Computed values

IrCu (R-3m) by RPA@r2SCAN -> formation energy from the elements 0.11 eV atom⁻¹
AlPd₂La (R3̄m, No. 166) by rSCAN -> D(E) averaged from about 0.2 eV below to about 0.2 eV above E_F 0.555 states/eV per atom, average v_F 5.419 10⁵ m/s
Ni₄Mo (R3̄m, No. 166) by DFT-PBEsol -> formation energy from the elements 0.12 eV atom⁻¹
BiCs₂OF₅ (I4mm, No. 107) by PBE0 -> cell volume per atom 24.0 A^3/atom